Computed values

Hf2SSe5Zr in P3m1, No. 156 (biaxial ε∥ = -1.6%, (0001) plane) was studied in MACE-MPA-0+D3(BJ) (machine-learned potential), where its strain energy equals 5.224 meV per atom and its average in-plane stress (σxx + σyy)/2 (tensile > 0) equals -2.271 GPa.
Within r2SCAN meta-GGA, ordered Ba0.5Ca0.5TiO3 in P4/mmm, No. 123 (+1% strain along [110], no Poisson relaxation) is found to have a strain energy of 1.104 meV per atom and a uniaxial stress σ (positive in tension) of 3.395 GPa.